Computed values

r²SCAN gives a Zn atom (bonded to 4 O; 2.62 Å from the defect) at interstitial H (charge -1; as a hydroxyl; nearest metals In at 2.6 Å, Zn at 2.6 Å, Zn at 2.6 Å, In at 2.7 Å and In at 2.8 Å) in amorphous InGaZnO_x (In/Ga/Zn molar ratio 2/1/2) (remark: such values missed their lab check; a learned potential made the glass; it may ionize in a larger cell; metals trap two of the electrons, and in HSE06 such forms are almost never as stable as charge +1) a C_Q(⁶⁷Zn) of 28.2 MHz and an EFG asymmetry parameter η of 0.74.
r²SCAN + T-matrix and Boltzmann transport gives a Zn$_\text{Ga}$ center in corundum-type Ga$_{2}$O$_{3}$ (defect conc. 1E20/cm3, q = +1, 2 unpaired e⁻, directional avg., excl. free-carrier scattering) (remark: this method missed its lab check on dopants that give free carriers; the defect's scattering is probably a little low; leaves out scattering by the defect's spin or reorientation; the change in the bonds probably reaches beyond the atoms calculated; sensitive to a small gap between the defect's levels) a κ$_{L}$ (300 K, boundary MFP 20 nm) of 5.59 W/mK, a κ$_{L}$ (300 K, boundary MFP 100 nm) of 8.59 W/mK and a κ$_{L}$ (300 K, boundary MFP 1000 nm) of 12.7 W/mK.
HSE06 predicts that the Al$_\text{Si}$-Na$_\text{i}$ associate in alpha-quartz SiO$_{2}$ (P3$_{2}$21, No. 154) (charge -1, spin 1/2, about C1 symmetry, nucleus: O with 2 Si at 1.59 to 1.73 Å and 1 Na at 2.43 Å, 1.73 Å from the atom with the most spin) (remark: this charge is never the stable one) has an isotropic part of the ¹⁷O hyperfine tensor of -26.8 MHz, a ¹⁷O anisotropic HFCC A$_{aniso}$ (A∥ = A$_{iso}$ + 2A_aniso) of -2.60 MHz, a ¹⁷O quadrupolar coupling constant C$_{Q}$ of -5.11 MHz, an EFG asymmetry parameter η of 0.61, a spin-up minus spin-down electron count in the atom's Voronoi cell of 0.021 electrons and a net s-electron spin within the atom's projector augmented-wave sphere of 0.003 electrons.
RPBE//rev-vdW-DF2 predicts that the reaction Rh(C2H4)2(Cp)* → Rh(C2H4)(Cp)* + C2H4* on Rh(211) precovered with 1.7 (Cp) per nm² (surface cell area 1.78 nm²) (remark: the layer rearranges into a higher form than its reference, and a lower one may exist; an adsorbate's ring lies on the surface, and has nearly left its metal; an adsorbed state may be short-lived; the search may have missed a lower arrangement of the layer; the reactant is unbound in this method, so this means little) has an activation energy from the adsorbed reactant of 0.02 eV.
r²SCAN predicts that a Ga atom (bonded to 4 O; 3.46 Å from the defect) at an O vacancy (charge 0; the missing O was bonded to 2 Ga and 1 Zn; nearest metals Ga at 1.5 Å, Ga at 1.7 Å, Ga at 3.5 Å, Ga at 3.6 Å and Zn at 3.6 Å) in non-crystalline Ga-Zn oxide of metal composition Ga:Zn = 1:1 (remark: such values missed their lab check; a learned potential made the glass; includes a lasting rearrangement of the glass) has a ⁷¹Ga quadrupolar coupling constant C_Q of -21.9 MHz and an EFG asymmetry parameter η of 0.49.
LAK on r²SCAN geometries gives an O atom (bonded to 2 In and 1 Zn; to 3 In and 1 Zn without the defect; 3.63 Å from the defect) at interstitial H (charge -1; as a hydroxyl; nearest metals Zn at 2.5 Å, Zn at 2.6 Å, In at 2.7 Å, In at 2.8 Å and In at 3.1 Å) in amorphous In-Ga-Zn oxide (In:Ga:Zn = 1:3:6) (remark: such values missed their lab check; a learned potential made the glass; metals trap two of the electrons, and in HSE06 such forms are almost never as stable as charge +1) a ¹⁷O quadrupolar coupling constant C_Q of -3.65 MHz.
r²SCAN ΔSCF gives an O atom (neighbours Zn at 1.91 Å (which has 4 O), Zn at 1.97 Å (4 O), In at 2.20 Å (4 O), In at 2.33 Å (4 O); 2.63 Å from the defect) at an O vacancy with one H 2.5 Å away (charge -1; as H on metal; the missing O was bonded to 3 In and 1 Zn; the metals nearest to the vacant site are In at 1.6 Å, In at 1.8 Å, Zn at 2.7 Å, In at 2.7 Å and In at 3.3 Å) in amorphous InGaZnO_x (In/Ga/Zn molar ratio 5/1/3) (remark: not checked against measurements; a learned potential made the glass; metals trap two of the electrons, and in HSE06 such forms are almost never as stable as charge +1; without the cell's charged background, about 0.2 eV higher per unit of positive charge) an O 1s core-level binding energy shift relative to the O average in the defect-free film of -0.54 eV.
r²SCAN+rVV10 on r²SCAN geometries predicts that (0001) cleavage with Ge replacing Ru atoms at the fracture plane in Ru (P6$_{3}$/mmc, No. 194) (Γ_Ge = 3.95 nm⁻² (1 per 4 primitive 2D cells), cell charge q = 0, cleaved between atomic planes spaced by 2.13 Å) (remark: not checked against measurements; r2SCAN probably overstates the clean faces' magnetism) has a change in the work of rigid separation from the pure host value, per germanium atom of -1.74 eV, a maximum traction under rigid separation (estimated at the r2SCAN peak-traction opening) of 35.8 GPa and a relative change in cohesive strength vs. the pure crystal (estimated at the r2SCAN peak-stress separation) of -14.8 %.
r²SCAN+rVV10 gives a freestanding (111)-oriented nonpolar Pbcn Hf$_{0.5}$Zr$_{0.5}$O$_{2}$ thin film with a thickness of 5 cation layers (orientation referred to a 4.9 Å × 5.7 Å × 5.2 Å cell, cation planes alternately Hf and Zr, 2 surface O replaced 1:1 with NH per 48 Å² on each face) (remark: not checked against measurements; it may have no barrier to the lower form; sensitive to the arrangement of H; only metastable) an average bond length d$_{avg}$ of N coordinated to 3 metal atoms at the surface with higher E$_{vac}$ of 2.08 angstrom, an average Bader charge of 3-fold cation-coordinated nitrogen at the higher-vacuum-level surface of -1.71 e, a mean d(cation–NH$_{2}$) for NH$_{2}$ bonded to 2 cations on the face with higher E$_{vac}$ of 2.27 angstrom, an average Bader charge q(NH$_{2}$) at sites with 2 nearest-neighbour cations on the face of higher vacuum level of -0.63 e, an average bond length d$_{avg}$ of O coordinated to 2 metal atoms at the surface with higher E$_{vac}$ of 2.00 angstrom and an average Bader charge of 2-fold cation-coordinated oxygen at the higher-vacuum-level surface of -1.29 e.
HSE06 predicts that In substituting for Al near the a-Al$_{2}$O$_{3}$/a-InGaZn$_{4}$O$_{7}$ interface (d = 0.9 Å from interface 2 into a-Al$_{2}$O$_{3}$, local coordination 5 × O) (remark: one site in one model; shallow levels aren't counted) has a stable charge state across the a-InGaZn$_{4}$O$_{7}$ band gap of 0.00 e.
r²SCAN gives a V$_\text{Si}$ center in sinoite (Si$_{2}$N$_{2}$O) (lowest formation energy configuration for each q) (remark: a doubtful state; not checked against measurements) a V$_{rel}$ (q = +1, E$_{F}$ = VBM) of -11.9 Å3 and a relaxation volume ΔV$_{rel}$ of the +1 charge state, Fermi energy at the conduction band edge of -1.3 Å3.
r²SCAN gives an In atom (bonded to 6 O; 3.44 Å from the defect) at an O vacancy holding two H (charge 0; as two H on metals; the missing O was bonded to 2 In and 2 Ga; nearest metals Ga at 1.6 Å, Ga at 1.9 Å, In at 2.9 Å, In at 3.4 Å and In at 3.5 Å) in amorphous InGaZnO_x (In/Ga/Zn molar ratio 3/2/1) (remark: not checked against measurements; a learned potential made the glass; includes a lasting rearrangement of the glass; with the core hole its sign may differ) an initial-state contribution to the In 1s binding energy shift from the average over In atoms in the defect-free film of -0.30 eV and a change in the atom's initial-state In 1s binding energy on introducing the defect of 0.08 eV.
B3LYP-D4/C-PCM predicts that the second intermediate in the aqueous cleavage of the Si-N bond of Si(NHSiH3)2(NH2)-NHSiH3 (a cluster model of silicon nitride) by H2PO4⁻ (3 further explicit waters, etchant at 1 mol/L, associative path; at this point: adduct) has a length of the Si–N bond to the leaving group of 2.016 angstrom, a silicon–oxygen distance in the new bond of 1.654 angstrom and an angle between the newly formed bond and the leaving-group bond of 86 °.
rev-vdW-DF2 gives the TS geometry for migration of atomic sulfur into the TaSi$_{2}$(10-12) surface terminated by Si (between the most stable adsorbed and absorbed (≤ 2.15 Å deep) states of S, at 1.0 atoms/nm²) a lower frequency of the two S modes orthogonal to the reaction coordinate in a rigid host of 247 cm^-1 and a S vib. freq. (fixed host, higher of 2 modes ⊥ to path) of 429 cm^-1.
HSE06-D3(BJ)//r²SCAN+rVV10 gives the etch step (*N)SiF3 + HCl(g) → *NH + SiClF3(g) (HCl breaking the last Si-N back bond; once the site has reacted with 2 HF) on β-Si$_{3}$N$_{4}$(0001) surface with 6.0 OH groups and 6.0 NH groups per nm² (1.50 nm² surface cell) (remark: not checked against measurements; a proton is already shared or passed in the adsorbed state; other bonds change too; the reference surface relaxed to a lower form; the surface is metastable, as it has a lower form) an adsorption energy E$_{ads}$ before reaction (negative = exothermic) of -0.89 eV.
rev-vdW-DF2 gives the reaction Hf(N(CH3)2)4(NH2)* → Hf(N(CH3)2)3(NH2)* + N(CH3)2* on Hf/N-terminated HfN(100) (remark: this method missed its lab check) an activation energy from the adsorbed reactant of 0.67 eV.
HSE06 on r²SCAN geometries gives an O atom (bonded to 2 In and 2 Zn; 3.44 Å from the defect) at an O vacancy with one H 4.1 Å away (charge -1; as H on metal; the missing O was bonded to 2 In and 2 Zn; the metals nearest to the vacant site are Zn at 1.6 Å, In at 1.8 Å, In at 2.5 Å, In at 3.1 Å and Zn at 3.3 Å) in non-crystalline In-Zn oxide of metal composition In:Zn = 1:1 (remark: such values missed their lab check; a learned potential made the glass; metals trap two of the electrons, and in HSE06 such forms are almost never as stable as charge +1; the sign means little, as η is near 1) a ¹⁷O quadrupolar coupling constant C_Q of 2.96 MHz.
detailed balance with unit sticking on optB88-vdW//rev-vdW-DF2 predicts that Al(CH$_{3}$CH(CH$_{2}$)CH$_{3}$)3 on Al-terminated RuAl(100) (remark: the same calculation in rev-vdW-DF2 missed its lab check on binding energies) has a common logarithm of the desorption rate coefficient k$_{des}$ in s⁻¹ at 200 °C of 0.9, a common logarithm of the desorption rate coefficient k$_{des}$ in s⁻¹ at 300 °C of 4.1 and a common logarithm of the desorption rate coefficient k$_{des}$ in s⁻¹ at 400 °C of 6.3.
rev-vdW-DF2 gives an ordered monolayer of the phosphonic acid C12H24F3O3P (R-PO(OH)2 → RPO3H* + ½ H2, R = 12,12,12-trifluorododecyl) on pristine (111) facet of Ir (areal density 4.49 nm⁻², 2-molecule supercell) (remark: not checked against measurements) a substrate work function before coating of 5.78 eV.
r²SCAN gives tetragonal ZrO$_{2}$:La,Mo (P42/nmc, 12.5% La and 6.25% Mo relative to all cations) (cell and ions relaxed to zero stress, single Zr$_{26}$La$_{4}$Mo$_{2}$O$_{64}$ SQS cell) (remark: not checked against measurements; the tetragonal cell is distorted, and is tetragonal only on average) a pseudocubic short-axis length of 5.174 angstrom, an intermediate pseudocubic lattice constant of 5.177 angstrom and a pseudocubic long-axis length of 5.351 angstrom.
RPBE on rescaled PBEsol geometries predicts that the step along [-111] on the (211) surface of W (Im-3m) (unreconstructed, one layer high, from the vicinal (734) surface with terraces 15.6 Å wide) (remark: rough, as it depends on the slab's thickness; such dipoles came out smaller than the few measured ones) has a step dipole per period along the edge (positive values lower the work function) of -0.030 D.
HISS gives an O vacancy near the interface of amorphous SiO2 on β-Ga2O3(-201) (6.1 Å into the β-Ga2O3 from interface 2, at a site bonded to 4 Ga) (remark: one site in one model; shallow levels aren't counted) a lowest-formation-energy charge state, E$_{F}$ at VBM of β-Ga$_{2}$O$_{3}$ of 2 e and an equilibrium charge state for E$_{F}$ at E$_{C}$ of β-Ga$_{2}$O$_{3}$ of 0.00 e.
PBEsol ΔSCF on r²SCAN+rVV10 geometries predicts that a Sn atom (in C6H18N3Sn; bonded to 3 N, and to 2 O of the surface) of the adsorbed product of the step O-H* + Sn(NMe2)4 → O-Sn(NMe2)3* + HNMe2 on hydroxylated wurtzite ZnO(10-10) with 3.0 on-top OH, 3.0 μ-OH and 3.0 H$_{2}$O per square nanometre (at a coverage of 0.75/nm²) (remark: not checked against measurements; the product may have lower forms) has a core-level Sn 3d5/2 binding-energy shift relative to Sn bonded to 4 N in gaseous Sn(NMe2)4 of -0.56 eV.
PBEsol ΔSCF on r²SCAN+rVV10 geometries predicts that a C atom (bonded to H and 2 C) of intact adsorbed acetylacetone (enol) on hydroxylated monoclinic HfO$_{2}$(001) surface (7.6 bridging OH/nm²) (at a coverage of 0.95/nm²) (remark: not checked against measurements; at best metastable, as a reacted form is lower) has a C 1s BE shift (ref. C bound to H and 2 C in Hacac vapor) of -0.41 eV.
PBEsol on HSE06 geometries gives the Hf$_\text{Al}$-Hf$_\text{Al}$ associate in wurtzite AlN (P6$_{3}$mc, No. 186) (charge -1, spin 1/2, about Cs symmetry, nucleus: Al with 4 N at 1.85 to 1.91 Å, 3.34 Å from the atom with the most spin, mean of 2 alike) (remark: the isotropic part lacks core polarization) an a$_{iso}$(²⁷Al) of 5.29 MHz and an axial part b of the aluminum-27 hyperfine interaction (A∥ = A$_{iso}$ + 2b) of 0.37 MHz.
PBEsol on rescaled r²SCAN geometries gives an unsupported Ø 1.49 nm nanowire with [100] axial orientation, made of HfAl$_{3}$ (I4/mmm, No. 139) (tI8 D0₂₂ lattice, 40 atoms per period along the axis, as Al$_{30}$Hf$_{10}$) (remark: partly reconstructed from the ideal cut; functionals differ widely on its moments) a g(E$_{F}$), electronic density of states per atom at the Fermi level of 0.664 states/(eV atom).
optB88-vdW//rev-vdW-DF2 gives SiClN(CH$_{3}$)$_{2}$* dissociation into N(CH$_{3}$)$_{2}$* and SiCl* on the Si/Ti-terminated Ti$_{5}$Si$_{3}$(0001) surface (remark: the same calculation in rev-vdW-DF2 missed its lab check; the program warned about an electronic state) an activation energy from the adsorbed reactant of 1.23 eV.
optB88-vdW//rev-vdW-DF2 predicts that the reaction Ta(HN(CH3)2)(N(CH3)2)4(NH2)* → Ta(N(CH3)2)4(NH2)* + HN(CH3)2* on N-terminated ε-TaN(10-11) (remark: the same calculation in rev-vdW-DF2 missed its lab check) has an activation energy from the adsorbed reactant of 0.29 eV.
B2GP-PLYP-D3(BJ)//ωB97X-D3(BJ) predicts that the reaction Co(CF$_{3}$)(CO)$_{3}$(g) + e⁻ → Co(CF$_{3}$)(CO)$_{2}$⁺(g) + CO(g) + 2e⁻ (remark: not checked against measurements; a ground state's spin is unsure) has a thermochemical onset at 0 K of 10.14 eV.
PBE0-D3(BJ)//ωB97X-D3(BJ) predicts that the gas-phase dissociative electron attachment e⁻ + BCl2(iPr-amd) → BCl2⁻ + iPr-amd (iPr-amd: N,N'-diisopropylacetamidinato) (remark: not checked against measurements) has a thermochemical onset at 0 K of 4.15 eV.
HSE06 on r²SCAN geometries gives a Zn atom (with a share of the trapped electrons; neighbours O at 2.05, 2.05 and 2.08 Å; nearest metal Ga at 2.59 Å; 1.52 Å from the defect) at an O vacancy with one H 2.4 Å away (charge -1; as H on metal; the missing O was bonded to 1 Ga and 2 Zn; the metals nearest to the vacant site are Zn at 1.5 Å, Ga at 1.6 Å, Zn at 1.6 Å, Zn at 3.5 Å and Ga at 3.6 Å) in InGaZnO$_{4}$ (amorphous, low density, 5.24 g/cm³) (remark: such values missed their lab check; a learned potential made the glass; metals trap two of the electrons, and in HSE06 such forms are almost never as stable as charge +1) a C_Q(⁶⁷Zn) of -18.4 MHz and an EFG asymmetry parameter η of 0.19.
PBE0-D3(BJ)//ωB97X-D3(BJ) gives the gas-phase protolysis SiCl3NH2 + NH3 → SiCl2(NH2)2 + HCl a ΔH$_{r}$(T = 298 K) of 16.7 kJ/mol.